At the DFT-PBE level, a (112̄0)-oriented PtZnSn₂ surface [P3̄m1, trigonal] (6.6 Å thick layer) shows a surface energy of 0.7 J/m2.
According to Stillinger-Weber (force field), Hg₃ZnS₂Te₂ [Cm, monoclinic] has a shear modulus (Hill average) of 19.71 GPa, a Young's modulus (Hill average) of 53.34 GPa, a highest zone-centre vibration of the computed cell of 408.5 cm⁻¹, a Poisson's ratio (Hill average) of 0.353, a longitudinal speed of sound in a polycrystal of 3.421 km/s and a transverse speed of sound in a polycrystal of 1.630 km/s.
According to DFT-PBE, a (111)-oriented L12 Fe₃Ge surface (8.4 Å thick layer) has a mean distance to the nearest neighbour of 2.520 Å, a distance between the film's outermost nuclei of 6.757 Å and a shortest distance between two atoms of 2.503 Å.
At the vdW-DF-C09 level, a neutral vacancy on the Cu sublattice (VCu) in Ag₃CuI₄ [P4̄3m, cubic] (supercell size: 32 atoms) shows a calculated widest gap near the Fermi level of 1.541 eV and a calculated gap between filled and empty levels of 0.000 eV.